{"formula": "gaseous CaS", "case": "name: calcium monosulfide", "xc": "r²SCAN-D4//ωB97X-D3(BJ)", "remark": "not checked against measurements", "vertical ionization potential [eV]": 6.92, "IP_ad [eV]": 6.73, "vertical first electron affinity [eV]": 1.24, "EA_ad [eV]": 1.33, "vertical detachment energy (VDE) of the anion [eV]": 1.36}
{"formula": "gaseous Fe(NO)", "case": "name: nitrosyliron", "xc": "CCSD(T)//ωB97X-D3(BJ)", "remark": "not checked against measurements; a ground state's spin is unsure", "vertical ionization potential [eV]": 7.21, "IP_ad [eV]": 7.04, "vertical first electron affinity [eV]": 1.40, "EA_ad [eV]": 1.45}
{"formula": "gaseous BBr", "case": "name: boron monobromide", "xc": "B2GP-PLYP-D3(BJ)//ωB97X-D3(BJ)", "vertical ionization potential [eV]": 9.71, "IP_ad [eV]": 9.48}
{"formula": "gaseous InFCl2", "case": "name: dichlorofluoroindium", "xc": "CCSD(T)//ωB97X-D3(BJ)", "remark": "not checked against measurements", "vertical ionization potential [eV]": 12.20, "IP_ad [eV]": 11.45, "vertical first electron affinity [eV]": 1.19, "EA_ad [eV]": 2.41, "vertical detachment energy (VDE) of the anion [eV]": 3.50}
{"formula": "gaseous ZnMe(OSiH3)", "case": "name: methyl(siloxo)zinc", "xc": "PBE0-D3(BJ)//ωB97X-D3(BJ)", "remark": "not checked against measurements", "vertical ionization potential [eV]": 10.07, "IP_ad [eV]": 9.66, "EA_ad [eV]": 0.14, "vertical detachment energy (VDE) of the anion [eV]": 1.14}
{"formula": "gaseous SbH2(NCO)", "case": "name: dihydrido(isocyanato)antimony", "xc": "r²SCAN-D4//ωB97X-D3(BJ)", "remark": "not checked against measurements", "vertical ionization potential [eV]": 9.57, "IP_ad [eV]": 9.30, "EA_ad [eV]": 0.91, "vertical detachment energy (VDE) of the anion [eV]": 2.15}
{"formula": "gaseous Ti(vinyl)4", "case": "name: tetravinyltitanium", "xc": "ωB97M-V//ωB97X-D3(BJ)", "remark": "not checked against measurements", "vertical ionization potential [eV]": 9.32, "AIE (cation rearranges) [eV]": 4.98, "vertical first electron affinity [eV]": 0.72, "EA_ad [eV]": 1.37, "vertical detachment energy (VDE) of the anion [eV]": 1.75}
{"formula": "gaseous TiCl3(SMe)", "case": "name: trichloro(methanethiolato)titanium", "xc": "CCSD(T)//ωB97X-D3(BJ)", "remark": "not checked against measurements", "vertical ionization potential [eV]": 9.81, "IP_ad [eV]": 9.32}
{"formula": "gaseous MoOFCl", "case": "name: chlorofluorooxomolybdenum", "xc": "ωB97M-V//ωB97X-D3(BJ)", "remark": "not checked against measurements", "vertical ionization potential [eV]": 9.86, "IP_ad [eV]": 9.48, "vertical first electron affinity [eV]": 1.85, "EA_ad [eV]": 1.97, "vertical detachment energy (VDE) of the anion [eV]": 2.05}
{"formula": "gaseous (SiMe2O)3", "case": "name: hexamethylcyclotrisiloxane", "xc": "ωB97M-V//ωB97X-D3(BJ)", "vertical ionization potential [eV]": 9.70, "IP_ad [eV]": 9.16}
{"formula": "gaseous InF3", "case": "name: indium trifluoride", "xc": "B2GP-PLYP-D3(BJ)//ωB97X-D3(BJ)", "remark": "not checked against measurements", "vertical ionization potential [eV]": 14.12, "IP_ad [eV]": 13.15, "vertical first electron affinity [eV]": 1.47, "EA_ad [eV]": 2.50, "vertical detachment energy (VDE) of the anion [eV]": 3.59}
{"formula": "gaseous ZnEt(NMe2)", "case": "name: (dimethylamido)(ethyl)zinc", "xc": "ωB97M-V//ωB97X-D3(BJ)", "remark": "not checked against measurements", "vertical ionization potential [eV]": 7.49}
{"formula": "gaseous Ga(OEt)", "case": "name: ethoxogallium", "xc": "B2GP-PLYP-D3(BJ)//ωB97X-D3(BJ)", "remark": "not checked against measurements", "vertical ionization potential [eV]": 9.24, "IP_ad [eV]": 8.97}
{"formula": "gaseous In(C5Me5)Me2", "case": "name: dimethyl(pentamethylcyclopentadienyl)indium", "xc": "PBE0-D3(BJ)//ωB97X-D3(BJ)", "remark": "not checked against measurements", "vertical ionization potential [eV]": 6.89, "IP_ad [eV]": 6.42, "electron affinity (adiabatic, anion rearranged) [eV]": 0.51, "VDE of the rearranged anion [eV]": 1.33}
{"formula": "gaseous Ru(CO)3(tBu-dad)", "case": "name: tricarbonyl(1,4-di-tert-butyl-1,4-diazabutadiene)ruthenium", "xc": "r²SCAN-D4//ωB97X-D3(BJ)", "remark": "not checked against measurements", "vertical ionization potential [eV]": 6.44, "IP_ad [eV]": 6.29, "vertical first electron affinity [eV]": 0.67, "EA_ad [eV]": 1.24, "vertical detachment energy (VDE) of the anion [eV]": 1.53}
{"formula": "gaseous Ru(allyl)Br(CO)3", "case": "name: (allyl)bromotricarbonylruthenium", "xc": "r²SCAN-D4//ωB97X-D3(BJ)", "remark": "not checked against measurements", "vertical ionization potential [eV]": 8.76, "IP_ad [eV]": 8.35, "electron affinity (adiabatic, anion rearranged) [eV]": 1.41, "VDE of the rearranged anion [eV]": 2.68}
{"formula": "gaseous Al(MeCp)Me", "case": "name: methyl(methylcyclopentadienyl)aluminium", "xc": "B2GP-PLYP-D3(BJ)//ωB97X-D3(BJ)", "remark": "not checked against measurements", "vertical ionization potential [eV]": 5.95, "IP_ad [eV]": 4.89, "vertical first electron affinity [eV]": 0.26, "electron affinity (adiabatic, anion rearranged) [eV]": 1.04, "VDE of the rearranged anion [eV]": 1.90}
{"formula": "gaseous LaCl3(NCMe)", "case": "name: (acetonitrile)trichlorolanthanum", "xc": "B2GP-PLYP-D3(BJ)//ωB97X-D3(BJ)", "remark": "not checked against measurements", "vertical ionization potential [eV]": 10.26, "IP_ad [eV]": 9.37, "vertical first electron affinity [eV]": 0.33, "EA_ad [eV]": 1.24, "vertical detachment energy (VDE) of the anion [eV]": 2.70}
{"formula": "gaseous ZnEt(NEtMe)", "case": "name: ethyl(ethylmethylamido)zinc", "xc": "ωB97M-V//ωB97X-D3(BJ)", "remark": "not checked against measurements", "vertical ionization potential [eV]": 7.41, "IP_ad [eV]": 7.19}
{"formula": "gaseous GaBr3(NHMe2)", "case": "name: tribromo(dimethylamine)gallium", "xc": "r²SCAN-D4//ωB97X-D3(BJ)", "remark": "not checked against measurements", "vertical ionization potential [eV]": 9.28, "IP_ad [eV]": 9.09, "EA_ad [eV]": 0.99, "vertical detachment energy (VDE) of the anion [eV]": 2.46}
{"formula": "gaseous GaMe2(CH2SiMe3)", "case": "name: dimethyl(trimethylsilylmethyl)gallium", "xc": "PBE0-D3(BJ)//ωB97X-D3(BJ)", "vertical ionization potential [eV]": 8.74}
{"formula": "gaseous HfCl(OH)2", "case": "name: chlorodihydroxohafnium", "xc": "PBE0-D3(BJ)//ωB97X-D3(BJ)", "remark": "not checked against measurements", "vertical ionization potential [eV]": 7.18, "IP_ad [eV]": 6.88, "vertical first electron affinity [eV]": 0.53, "EA_ad [eV]": 0.70, "vertical detachment energy (VDE) of the anion [eV]": 1.19}
{"formula": "gaseous SiClI", "case": "name: chloroiodosilylene", "xc": "CCSD(T)//ωB97X-D3(BJ)", "vertical ionization potential [eV]": 9.38, "IP_ad [eV]": 9.09}
{"formula": "gaseous TaCl5(NH3)", "case": "name: amminepentachlorotantalum", "xc": "ωB97M-V//ωB97X-D3(BJ)", "remark": "not checked against measurements; far from the other functionals", "vertical ionization potential [eV]": 10.73}